ordered Mg0.125Zn0.875Se in F-43m, Na replacing Zn (Na_Zn), ordered alloy, 24g site, CN = 4 (Se), mean bond 2.46 Å
functional: r2SCAN meta-GGA
unpaired electrons (charge 0): 1
unpaired electrons (charge -1): 0.0